DFT results

compound; space group; system; theory; remark; result
PdNiGe; P4/nmm, #129; As at the Ge position (As(Ge)), 1 in 8; r²SCAN; -; energy of substitution 0.4 eV
ilmenite-type ZnSnO3; -; Cr at the Sn position (Cr(Sn)), 1 in 8; GGA-PBEsol; -; energy of substitution -0.1 eV
HfNb2Al2; P4/mbm, #127; Hg at the Al position (Hg(Al)), 1 in 12; GGA-PBEsol; -; energy of substitution 1.5 eV
Ti3ZnAl; C2/c; Hg substituting for Al, 1 in 6; HSE; -; DOS near EF (about ±0.4 eV) 0.617 states/eV per atom
VCu5Al2; Pmmm, #47; neutral vacant vanadium site (Va(V)), 32-atom cell, from the pure elements; r2SCAN+rVV10; doubtful: it includes the strain energy of another functional's geometry; E_f 1.0 eV
HfSn3S5Se3; Pm, #6; nanosheet, 1 layer; optB88-vdW; -; calculated Eg 0.4 eV
Zr5NiSb3; P63/mcm, #193; Co at the Ni position (Co(Ni)), 1 in 4; PET-OMat-S (machine-learned potential); -; energy of substitution 0.4 eV
TiO2-II; -; Cu at the Ti position (Cu(Ti)), 12.5% Cu; r²SCAN; -; "a-axis lattice constant 4.533 Å; unit cell dimension b 5.493 Å; c 4.879 Å; mean dopant-site bond length (CN = 6) 1.945 Å; volume change per atom -0.935 %"
TaMoS2Te2; -; Sc at the Ta position (Sc(Ta)) in a sheet, 1 in 6; r²SCAN; -; DOS near EF (about ±0.4 eV) 0.502 states/eV per atom
TiCrP8; C2, #5; -; HSE; doubtful; "DOS near EF (about ±0.4 eV) 0.177 states/eV per atom; largest on-site spin moment 2.134 μB"
TiTa4Mn5(110) surface; P4/mmm, #123; 4.3 Å film; GGA-PBEsol; -; "mean nearest-neighbor separation 2.448 Å; slab thickness d between the centres of the outermost atoms 2.207 Å; minimum atomic pair distance r_min 2.431 Å"
YbCu2; P63/mmc, #194; Mn at the Cu position (Mn(Cu)) (site 1 of 2), 1 in 24; GGA-PBEsol; -; energy of substitution 0.9 eV
Ruddlesden–Popper Sr3Ti2O7; -; Bi at the Sr position (Bi(Sr)) (12-fold site), 1 in 6; GGA-PBEsol; doubtful: the moment doesn't fit the electron count, so bands are partly filled on this k-mesh; "total spin moment ms of the cell 0.697 μB; largest on-site spin moment 0.153 μB"
VRh2Pt; Ama2, #40; neutral vacant Rh site (Va(Rh)) (next to 2 Pt, 6 Rh and 4 V), 32-atom cell; r²SCAN; -; DOS near EF (about ±0.4 eV) 0.793 states/eV per atom
ScAlO3 perovskite; -; Fe at the Al position (Fe(Al)), 1 in 8; DFT-LDA; doubtful; calculated largest energy gap near the Fermi level 1.621 eV
Mg3Y4Bi; R-3m; -; GGA-PBEsol; without LO-TO splitting; maximum zone-center phonon frequency (no LO-TO splitting) 223 cm⁻¹